{"compound": "Y2Ni3AuGa4", "space_group": "P-4m2", "system": "197Au Mössbauer spectrum", "method": "r2SCAN", "Au quadrupole splitting [mm/s]": -0.13, "main component V_zz of the EFG tensor at Au [×10²¹ V/m²]": -1.18, "Au quadrupolar asymmetry parameter η_Q": 0.00}